* B6O (R-3m), at 6 GPa: PET-MAD-S 1.6 (machine-learned potential) κ_l,avg (300 K) 157.9 W/(m K), κ_L perpendicular to c at 300 K 172.8 W/(m K), lattice thermal conductivity κ_L along c at 300 K 128.1 W/(m K), average lattice thermal conductivity of the isotopically pure crystal at 300 K 181.3 W/(m K)
* cubic ordered SrBr1.75Cl0.25 (P-43m): GGA-PBEsol κ_l,avg (300 K) 1.018 W/(m K), average lattice thermal conductivity of the isotopically pure crystal at 300 K 1.020 W/(m K)